First-principles data

- tetragonal CaCo₂P₂ (space group #129): PBEsol+SOC density of states within about 0.2 eV of the Fermi energy 0.584 states/eV per atom
- VIrGa (space group P-62m), (10-10) surface, 6.2 Å film: HISS magnetic moment 0.71 μB/atom
- Ba2HgSbBi (space group Cmc21), (100) surface, 7.4 Å film: SG4 IP 3.50 eV
- tetragonal Pd₅AgSi (space group #123), Cd atom occupying an Ag lattice site, 1-in-4 replacement: PBEsol density of states within about 0.4 eV of the Fermi energy 0.544 states/eV per atom
- orthorhombic ThTlAuS₃ (space group #63): r2SCAN harmonic mean of the directional hole effective masses 0.795 m₀, median energy of optical transitions 4.987 eV
- monoclinic Cd₃ZnSe₂Te₂ (space group #6), Cu atom occupying a Cd lattice site (site 2 of 3), 1-in-12 replacement: HSE06 computed largest spacing between adjacent energy levels near the Fermi level 1.366 eV, computed electronic gap between occupied and empty levels 0.000 eV
- rhombohedral Ag₂NiO₂ (space group #166), N atom occupying an O lattice site, N doping level: 12.5%: PBEsol+DMFT largest persistent d-electron local moment in the paramagnet 1.606 Bohr magnetons, highest instantaneous on-site magnetic moment of the d electrons 1.737 Bohr magnetons
- monoclinic Ti₈V₄Pd₃Au (space group #8): PET-OMAD-S (machine-learned potential) volume per atom 14.9 A^3/atom
- tetragonal copper aluminum selenide(101) surface (space group #84), 16.7 Å slab: PET-MAD-S 1.6 (machine-learned potential) surface formation energy 0.37 J m⁻²
- orthorhombic Mg₂CdHgZn₄Te₈ (space group #38): HSE06 volume per atom 31.7 A^3/atom
- tetragonal Pt₂Au(110) surface (space group #139), 5.9 Å slab: BEEF-vdW (remark: doubtful: it includes the strain energy of another functional's geometry) surface formation energy 1.47 J m⁻²
- tetragonal Ti₃Nb₂C₂N₃ (space group #139): PET-OMAD-S (machine-learned potential) single-crystal elastic constant C44 112.8 GPa, ν_H 0.264, polycrystalline longitudinal sound velocity 8.478 km s⁻¹, polycrystalline shear wave velocity 4.798 km s⁻¹, θ_D from the mean sound velocity 735.6 K
- orthorhombic In₄GaAlSb₆ (space group #25), Cd atom occupying an In lattice site (site 2 of 4), 1-in-8 replacement: PBEsol (remark: doubtful) substitution energy E_sub -0.01 eV
- In2Ga6AsSb7 (space group P1), Sn substituting for In (site 2 of 2), 1 in 6: SG4 (remark: doubtful: it includes the strain energy of another functional's geometry) substitution energy E_sub 0.35 eV
- KLiCu2Cl4 (space group I222), (001) surface, 4.0 Å film: rev-vdW-DF2 (remark: doubtful: the result may owe much to the strain of another method's geometry) computed smallest direct gap 2.606 eV
- rhombohedral CdIn₄As₄Se (space group #160): PBEsol (remark: without LO-TO splitting) highest-frequency Γ mode without LO–TO splitting 219 1/cm
- cubic ordered Zr₀.₅Ti₀.₅Zn₂ (space group #216), neutral Zn-site vacancy, cell size N_atoms = 24: PBEsol+DMFT largest persistent d-electron local moment in the paramagnet 1.185 Bohr magnetons, highest instantaneous on-site magnetic moment of the d electrons 1.999 Bohr magnetons
- Au₃In₅Sn, film, in (010) orientation,, thickness ≈ 14 Å, indexed as {110} in the underlying cubic cell, Ag substituted for the outermost In: PBEsol work function Φ 4.48 eV
- orthorhombic Y₂Sc₄InN₇ (space group #44), neutral In-on-Y antisite defect (site 2 of 2), cell size N_atoms = 28: PBEsol computed largest spacing between adjacent energy levels near the Fermi level 0.656 eV, computed electronic gap between occupied and empty levels 0.656 eV
- rutile VO2 (space group P42/mnm), Br substituting for O, 1 in 16: optB86b-vdW density of states within about 0.4 eV of the Fermi energy 0.468 states/eV per atom, degree of spin polarisation around E_F 78.43 %, net spin magnetization integrated over the cell 9.014 Bohr magnetons, largest local magnetic moment (spin contribution) 1.311 Bohr magnetons
- cubic ScNbRuRh(110) surface (space group #216), 13.4 Å slab: LDA work function Φ 4.04 eV
- α-plumbic oxide (space group #60), Ge atom occupying a Pb lattice site, 1-in-8 replacement: LDA (remark: doubtful: it includes the strain energy of another functional's geometry) substitution energy E_sub -1.95 eV
- rhombohedral Zr₂PdAl₃ (space group #166), Ti atom occupying a Zr lattice site, 1-in-8 replacement: PBEsol density of states within about 0.4 eV of the Fermi energy 0.885 states/eV per atom
- cubic V₆MoFe (space group #200): TASK density of states within about 0.4 eV of the Fermi energy 0.975 states/eV per atom